{"compound": "amorphous InGaZnO4", "system": "Ga atom (bonded to 4 O; 3.19 Å from the defect) at an O vacancy holding one H (charge -1; as H on metal; the missing O was bonded to 2 Ga and 1 Zn; nearest metals Ga at 1.5 Å, Ga at 1.5 Å, Zn at 2.0 Å, Zn at 3.8 Å and In at 3.8 Å)", "method": "DFT-r2SCAN", "remark": "not checked against measurements; a learned potential made the glass; metals trap two of the electrons, and in HSE06 such forms are almost never as stable as charge +1; without the cell's charged background, about 0.2 eV higher per unit of positive charge; with the core hole its sign may differ", "initial-state Ga 1s binding-energy shift (relative to its element's mean in the defect-free film) [eV]": -0.08, "initial-state Ga 1s binding-energy shift (relative to the same atom without the defect) [eV]": 0.03}
{"compound": "gallium zinc oxide (amorphous, 1 Ga per 2 Zn)", "system": "Ga atom (bonded to 4 O; 3.53 Å from the defect) at interstitial H (charge -1; as a hydroxyl; nearest metals Ga at 2.3 Å, Zn at 2.4 Å, Ga at 2.6 Å, Ga at 2.7 Å and Zn at 2.8 Å)", "method": "DFT-r2SCAN", "remark": "not checked against measurements; a learned potential made the glass; it may ionize in a larger cell; metals trap two of the electrons, and in HSE06 such forms are almost never as stable as charge +1; without the cell's charged background, about 0.2 eV higher per unit of positive charge; with the core hole its sign may differ", "initial-state Ga 1s binding-energy shift (relative to its element's mean in the defect-free film) [eV]": 0.01, "initial-state Ga 1s binding-energy shift (relative to the same atom without the defect) [eV]": 0.02}
{"compound": "indium gallium oxide (amorphous, 1 In per 2 Ga)", "system": "Ga atom (bonded to 4 O; 3.66 Å from the defect) at an O vacancy holding one H (charge -1; as H on metal; the missing O was bonded to 1 In and 2 Ga; nearest metals Ga at 1.7 Å, Ga at 1.9 Å, In at 2.2 Å, In at 3.2 Å and Ga at 3.5 Å)", "method": "DFT-r2SCAN", "remark": "not checked against measurements; a learned potential made the glass; the structure isn't a minimum in HSE06; metals trap two of the electrons, and in HSE06 such forms are almost never as stable as charge +1; without the cell's charged background, about 0.2 eV higher per unit of positive charge; with the core hole its sign may differ", "initial-state Ga 1s binding-energy shift (relative to its element's mean in the defect-free film) [eV]": 0.36, "initial-state Ga 1s binding-energy shift (relative to the same atom without the defect) [eV]": 0.10}
{"compound": "amorphous Ga2O3", "system": "Ga atom (bonded to 4 O; 3.95 Å from the defect) at interstitial H (charge -1; as a hydroxyl; nearest metals Ga at 2.4 Å, Ga at 2.4 Å, Ga at 2.5 Å, Ga at 3.0 Å and Ga at 3.2 Å)", "method": "DFT-r2SCAN", "remark": "not checked against measurements; a learned potential made the glass; metals trap two of the electrons; without the cell's charged background, about 0.2 eV higher per unit of positive charge; with the core hole its sign may differ", "initial-state Ga 1s binding-energy shift (relative to its element's mean in the defect-free film) [eV]": 0.00, "initial-state Ga 1s binding-energy shift (relative to the same atom without the defect) [eV]": 0.06}
{"compound": "amorphous In-Ga-Zn-O (In:Ga:Zn = 2:1:3)", "system": "Ga atom (bonded to 5 O; to 4 O without the defect; 3.85 Å from the defect) at interstitial H (charge -1; as H on metal; nearest metals Zn at 1.7 Å, Zn at 1.9 Å, Zn at 2.5 Å, Zn at 2.8 Å and Zn at 3.1 Å)", "method": "DFT-r2SCAN", "remark": "not checked against measurements; a learned potential made the glass; usually not the lowest form at this charge; includes a lasting rearrangement of the glass; without the cell's charged background, about 0.2 eV higher per unit of positive charge; with the core hole its sign may differ", "initial-state Ga 1s binding-energy shift (relative to its element's mean in the defect-free film) [eV]": -0.20, "initial-state Ga 1s binding-energy shift (relative to the same atom without the defect) [eV]": -0.23}
{"compound": "amorphous In-Ga oxide (In:Ga = 1:5)", "system": "Ga atom (neighbours O at 1.83, 1.84, 1.99 and 2.26 Å; H at 1.57 Å; nearest metal In at 3.05 Å; 1.57 Å from the defect) at interstitial H (charge -1; as H on metal; nearest metals Ga at 1.6 Å, In at 2.1 Å, Ga at 3.0 Å, Ga at 3.0 Å and Ga at 3.3 Å)", "method": "DFT-r2SCAN", "remark": "not checked against measurements; a learned potential made the glass; usually not the lowest form at this charge; without the cell's charged background, about 0.2 eV higher per unit of positive charge; with the core hole its sign may differ", "initial-state Ga 1s binding-energy shift (relative to its element's mean in the defect-free film) [eV]": -0.39, "initial-state Ga 1s binding-energy shift (relative to the same atom without the defect) [eV]": -0.43}
{"compound": "indium gallium oxide (amorphous, 1 In per 1 Ga)", "system": "Ga atom (bonded to 4 O; 3.97 Å from the defect) at interstitial H (charge -1; as H on metal; nearest metals Ga at 1.5 Å, In at 2.0 Å, In at 2.8 Å, Ga at 3.1 Å and In at 3.5 Å)", "method": "DFT-r2SCAN", "remark": "not checked against measurements; a learned potential made the glass; usually not the lowest form at this charge; without the cell's charged background, about 0.2 eV higher per unit of positive charge; with the core hole its sign may differ", "initial-state Ga 1s binding-energy shift (relative to its element's mean in the defect-free film) [eV]": -0.36, "initial-state Ga 1s binding-energy shift (relative to the same atom without the defect) [eV]": 0.06}
{"compound": "amorphous In-Ga-Zn-O (In:Ga:Zn = 1:3:6)", "system": "Ga atom (bonded to 4 O; 3.97 Å from the defect) at an O vacancy (charge 0; the missing O was bonded to 1 Ga and 3 Zn; nearest metals Ga at 1.6 Å, Zn at 1.6 Å, Zn at 2.1 Å, Zn at 2.4 Å and Ga at 3.4 Å)", "method": "DFT-r2SCAN", "remark": "not checked against measurements; a learned potential made the glass; with the core hole its sign may differ", "initial-state Ga 1s binding-energy shift (relative to its element's mean in the defect-free film) [eV]": 0.01, "initial-state Ga 1s binding-energy shift (relative to the same atom without the defect) [eV]": -0.01}
{"compound": "amorphous Ga-Zn oxide (Ga:Zn = 2:1)", "system": "Ga atom (bonded to 4 O; 3.65 Å from the defect) at an O vacancy (charge 0; the missing O was bonded to 2 Ga and 1 Zn; nearest metals Zn at 1.5 Å, Ga at 1.6 Å, Ga at 1.8 Å, Ga at 3.1 Å and Ga at 3.3 Å)", "method": "DFT-r2SCAN", "remark": "not checked against measurements; a learned potential made the glass; with the core hole its sign may differ", "initial-state Ga 1s binding-energy shift (relative to its element's mean in the defect-free film) [eV]": 0.26, "initial-state Ga 1s binding-energy shift (relative to the same atom without the defect) [eV]": -0.14}
{"compound": "amorphous In-Ga-Zn-O (In:Ga:Zn = 2:3:1)", "system": "Ga atom (bonded to 6 O; to 5 O without the defect; 2.05 Å from the defect) at an O vacancy (charge +2; the missing O was bonded to 1 In, 2 Ga and 1 Zn; nearest metals In at 2.0 Å, Ga at 2.0 Å, Zn at 2.2 Å, Ga at 2.4 Å and Ga at 3.4 Å)", "method": "DFT-r2SCAN", "remark": "not checked against measurements; a learned potential made the glass; includes a lasting rearrangement of the glass; without the cell's charged background, about 0.2 eV higher per unit of positive charge; with the core hole its sign may differ", "initial-state Ga 1s binding-energy shift (relative to its element's mean in the defect-free film) [eV]": 0.02, "initial-state Ga 1s binding-energy shift (relative to the same atom without the defect) [eV]": -0.10}
{"compound": "amorphous In-Ga-Zn-O (In:Ga:Zn = 3:2:1)", "system": "Ga atom (bonded to 4 O; to 5 O without the defect; 2.22 Å from the defect) at an O vacancy (charge +2; the missing O was bonded to 1 In and 2 Ga; nearest metals In at 1.9 Å, Ga at 2.2 Å, Ga at 2.7 Å, Ga at 3.4 Å and Ga at 3.5 Å)", "method": "DFT-r2SCAN", "remark": "not checked against measurements; a learned potential made the glass; includes a lasting rearrangement of the glass; without the cell's charged background, about 0.2 eV higher per unit of positive charge; with the core hole its sign may differ", "initial-state Ga 1s binding-energy shift (relative to its element's mean in the defect-free film) [eV]": 0.05, "initial-state Ga 1s binding-energy shift (relative to the same atom without the defect) [eV]": 0.35}
{"compound": "amorphous In-Ga-Zn oxide (In:Ga:Zn = 1:4:1)", "system": "Ga atom (bonded to 4 O; 3.96 Å from the defect) at an O vacancy (charge 0; the missing O was bonded to 3 Ga; nearest metals Ga at 1.5 Å, Ga at 1.6 Å, Ga at 2.6 Å, Ga at 3.5 Å and Zn at 3.5 Å)", "method": "DFT-r2SCAN", "remark": "not checked against measurements; a learned potential made the glass; with the core hole its sign may differ", "initial-state Ga 1s binding-energy shift (relative to its element's mean in the defect-free film) [eV]": -0.20, "initial-state Ga 1s binding-energy shift (relative to the same atom without the defect) [eV]": -0.35}
{"compound": "amorphous Ga-Zn oxide (Ga:Zn = 5:1)", "system": "Ga atom (bonded to 5 O; 3.25 Å from the defect) at an O vacancy (charge +2; the missing O was bonded to 3 Ga; nearest metals Ga at 1.6 Å, Ga at 2.2 Å, Ga at 2.6 Å, Ga at 3.3 Å and Ga at 3.4 Å)", "method": "DFT-r2SCAN", "remark": "not checked against measurements; a learned potential made the glass; includes a lasting rearrangement of the glass; without the cell's charged background, about 0.2 eV higher per unit of positive charge; with the core hole its sign may differ", "initial-state Ga 1s binding-energy shift (relative to its element's mean in the defect-free film) [eV]": -0.44, "initial-state Ga 1s binding-energy shift (relative to the same atom without the defect) [eV]": -0.06}
{"compound": "amorphous Ga-Zn oxide (Ga:Zn = 1:1)", "system": "Ga atom (bonded to 4 O; to 5 O without the defect; 2.91 Å from the defect) at interstitial H (charge -1; as a hydroxyl; nearest metals Zn at 2.4 Å, Zn at 2.5 Å, Ga at 2.6 Å, Zn at 2.7 Å and Ga at 2.9 Å)", "method": "DFT-r2SCAN", "remark": "not checked against measurements; a learned potential made the glass; metals trap two of the electrons; without the cell's charged background, about 0.2 eV higher per unit of positive charge; with the core hole its sign may differ", "initial-state Ga 1s binding-energy shift (relative to its element's mean in the defect-free film) [eV]": 0.15, "initial-state Ga 1s binding-energy shift (relative to the same atom without the defect) [eV]": 0.00}
{"compound": "indium gallium oxide (amorphous, 2 In per 1 Ga)", "system": "Ga atom (bonded to 5 O; 3.98 Å from the defect) at an O vacancy (charge +2; the missing O was bonded to 4 In; nearest metals In at 2.2 Å, In at 2.3 Å, In at 2.3 Å, In at 2.5 Å and In at 3.6 Å)", "method": "DFT-r2SCAN", "remark": "not checked against measurements; a learned potential made the glass; without the cell's charged background, about 0.2 eV higher per unit of positive charge; with the core hole its sign may differ", "initial-state Ga 1s binding-energy shift (relative to its element's mean in the defect-free film) [eV]": 0.22, "initial-state Ga 1s binding-energy shift (relative to the same atom without the defect) [eV]": 0.30}
{"compound": "gallium zinc oxide (amorphous, 1 Ga per 5 Zn)", "system": "Ga atom (bonded to 5 O; 3.37 Å from the defect) at interstitial H (charge -1; as H on metal; nearest metals Zn at 1.6 Å, Ga at 1.7 Å, Ga at 3.1 Å, Zn at 3.2 Å and Zn at 3.4 Å)", "method": "DFT-r2SCAN", "remark": "not checked against measurements; a learned potential made the glass; usually not the lowest form at this charge; without the cell's charged background, about 0.2 eV higher per unit of positive charge; with the core hole its sign may differ", "initial-state Ga 1s binding-energy shift (relative to its element's mean in the defect-free film) [eV]": 0.22, "initial-state Ga 1s binding-energy shift (relative to the same atom without the defect) [eV]": 0.00}
{"compound": "amorphous In-Ga-Zn-O (In:Ga:Zn = 1:3:2)", "system": "Ga atom (bonded to 5 O; 3.06 Å from the defect) at interstitial H (charge -1; as H on metal; nearest metals Ga at 1.6 Å, Zn at 1.8 Å, Ga at 3.1 Å, In at 3.2 Å and Ga at 3.3 Å)", "method": "DFT-r2SCAN", "remark": "not checked against measurements; a learned potential made the glass; usually not the lowest form at this charge; without the cell's charged background, about 0.2 eV higher per unit of positive charge; with the core hole its sign may differ", "initial-state Ga 1s binding-energy shift (relative to its element's mean in the defect-free film) [eV]": 0.25, "initial-state Ga 1s binding-energy shift (relative to the same atom without the defect) [eV]": 0.20}
{"compound": "amorphous In-Ga-Zn-O (In:Ga:Zn = 2:1:2)", "system": "Ga atom (bonded to 3 O and 1 H; to 4 O without the defect; 1.54 Å from the defect) at an O vacancy holding one H (charge -1; as H on metal; the missing O was bonded to 1 In, 1 Ga and 1 Zn; nearest metals Ga at 1.5 Å, Zn at 1.9 Å, In at 2.0 Å, Zn at 3.4 Å and Zn at 3.7 Å)", "method": "DFT-r2SCAN", "remark": "not checked against measurements; a learned potential made the glass; it may ionize in a larger cell; metals trap two of the electrons, and in HSE06 such forms are almost never as stable as charge +1; without the cell's charged background, about 0.2 eV higher per unit of positive charge; with the core hole its sign may differ", "initial-state Ga 1s binding-energy shift (relative to its element's mean in the defect-free film) [eV]": 0.17, "initial-state Ga 1s binding-energy shift (relative to the same atom without the defect) [eV]": 0.26}
{"compound": "amorphous In-Ga-Zn-O (In:Ga:Zn = 3:1:1)", "system": "Ga atom (bonded to 4 O; 3.91 Å from the defect) at interstitial H (charge -1; as a hydroxyl; nearest metals Ga at 2.4 Å, Ga at 2.4 Å, In at 3.0 Å, In at 3.0 Å and Zn at 3.3 Å)", "method": "DFT-r2SCAN", "remark": "not checked against measurements; a learned potential made the glass; metals trap two of the electrons, and in HSE06 such forms are almost never as stable as charge +1; includes a lasting rearrangement of the glass; without the cell's charged background, about 0.2 eV higher per unit of positive charge; with the core hole its sign may differ", "initial-state Ga 1s binding-energy shift (relative to its element's mean in the defect-free film) [eV]": -0.34, "initial-state Ga 1s binding-energy shift (relative to the same atom without the defect) [eV]": -0.16}
{"compound": "amorphous In-Ga-Zn oxide (In:Ga:Zn = 1:1:4)", "system": "Ga atom (bonded to 4 O; 3.65 Å from the defect) at an O vacancy holding one H (charge -1; as H on metal; the missing O was bonded to 1 In and 3 Zn; nearest metals Zn at 1.7 Å, Zn at 1.9 Å, Zn at 2.0 Å, In at 2.4 Å and Zn at 3.6 Å)", "method": "DFT-r2SCAN", "remark": "not checked against measurements; a learned potential made the glass; it may ionize in a larger cell; metals trap two of the electrons, and in HSE06 such forms are almost never as stable as charge +1; includes a lasting rearrangement of the glass; without the cell's charged background, about 0.2 eV higher per unit of positive charge; with the core hole its sign may differ", "initial-state Ga 1s binding-energy shift (relative to its element's mean in the defect-free film) [eV]": -0.54, "initial-state Ga 1s binding-energy shift (relative to the same atom without the defect) [eV]": -0.41}